Simulation summary

r²SCAN+rVV10 predicts that CF2 on hydroxylated m-ZrO2(-111) (2.3 terminal OH, 2.3 bridging OH, 2.3 H2O per nm²) (undissociated, 0.75 molecules/nm²) (remark: at best metastable, as a reacted form is lower in r2SCAN+rVV10; a bond of the surface opens) has a shortest bond length between an C atom of the adsorbate and an Zr atom of the surface of 2.25 Å, a shortest bond length between an C atom of the adsorbate and an O atom of the surface of 1.32 Å, a smallest H-acceptor separation among surface-donated O-H···F hydrogen bonds of 1.60 Å and a largest change in C–F bond distance upon adsorption of 0.189 Å.